* polar o-phase (Pca21) HfO2 (010) film with 6 layers of metal ions and vacuum on both sides, polar axis c, with 2 × (O replaced by 2 F) on each face per 26 Å² cell: r2SCAN+rVV10 (remark: not checked against measurements) surface stress along the cell's 5.04 Å edge (positive if tensile) 0.93 N/m, surface stress perpendicular to the cell's 5.04 Å edge (positive if tensile) 2.17 N/m, magnitude of the shear surface stress along the cell's 5.04 Å edge 0.00 N/m
* polar o-phase (Pca21) Hf0.5Zr0.5O2 (101) film with 8 layers of metal ions and vacuum on both sides, polar axis c, Hf and Zr in alternate planes, with 1 H2O taken up on each face and 1 × (H⁺ taken off on the positive face and H⁺ added on the negative face) per 37 Å² cell: r2SCAN+rVV10 (remark: not checked against measurements) surface stress along the cell's 5.04 Å edge (positive if tensile) 0.66 N/m, surface stress perpendicular to the cell's 5.04 Å edge (positive if tensile) 5.01 N/m, magnitude of the shear surface stress along the cell's 5.04 Å edge 0.75 N/m